Boltzmann equation in r2SCAN gives trigonal C1 N4 Th2 (P-3m1) (temperature: 300) a lattice thermal conductivity (κxx + κyy + κzz)/3 at 300 K in r2SCAN of 8.5 W/mK, a κ_lat along the lowest-conductivity axis (T = 300 K, BTE, r²SCAN) of 3.84 W/mK, a lattice thermal conductivity anisotropy ratio κ_max/κ_min at 300 K (BTE, r2SCAN) of 2.82, a mean phonon Γ/ω at 300 K (r2SCAN BTE) of 2.75 % and a wave-like tunneling fraction of the lattice thermal conductivity at 300 K from the Boltzmann transport equation with r2SCAN of 1.46 %.